Computed values

Calculations on the etch step (*O)SiF3 + Cl2(g) → *OCl + SiClF3(g) (Cl2 breaking the last Si-O back bond; once the site has reacted with 1 HF) on α-quartz SiO₂(0001) with a silanol number of 9.7 OH/nm² (all geminal) (1.44 nm² supercell) with rev-vdW-DF2//r²SCAN+rVV10 (remark: not checked against measurements) yield a pre-reaction adsorption energy (negative = favorable) of -0.18 eV, an overall reaction energy (isolated reactants to isolated products) of 1.45 eV, a ΔE_rxn from isolated reactants to adsorbed products (before desorption) of 1.06 eV and a desorption energy of the gas-phase product of 0.39 eV.
With ωB97M-V//r²SCAN+rVV10 with a CCSD(T) cluster correction, we obtain for the reaction O-H* + SiH2(NEt2)2 → O-SiH2(NEt2)* + HNEt2 (first ligand exchange) on Si(100)-(2×1) with OH-Si-Si-H dimers, all oriented the same way along the row (surface cell area 1.18 nm²) (remark: not checked against measurements) an adsorption energy prior to reaction, negative for binding of -0.88 eV, a reaction energy ΔE, separated reactants → separated products of -0.94 eV, an energy of reaction from isolated reactants to adsorbed products, before any product desorbs of -1.46 eV and an E_des of the gaseous product of 0.52 eV.